When interstitial Ni in zinc-blende AlP (F-43m) (neutral) is calculated with r2SCAN meta-GGA (remark: rough, as an atom is too loosely held to be harmonic), the isotropic on-site force constant of Ni is 1.2 eV/Å².